DFT results

We ran vdW-DF3-opt1 on a (001) film of InSn<sub>2</sub> (approx. thickness 7 Å, Sb instead of the outermost Sn) (remark: doubtful) and found that its D(E) averaged from about 0.2 eV below to about 0.2 eV above E<sub>F</sub> is 0.798 states/eV per atom. We ran r2SCAN+SOC on Sc3Ru2Al in P4/mmm and found that its D(E) averaged from about 0.2 eV below to about 0.2 eV above E<sub>F</sub> is 0.466 states/eV per atom. We ran HSE06 on the (010) surface of La2NiAu2 in C2/m (4.0 Å film) and found that its D(E) averaged from about 0.2 eV below to about 0.2 eV above E<sub>F</sub> is 0.572 states/eV per atom. When the (110) surface of Hf2TiNi in P4/mmm (11.0 Å film) is calculated with r2SCAN+rVV10, the D(E) averaged from about 0.2 eV below to about 0.2 eV above E<sub>F</sub> is 1.066 states/eV per atom.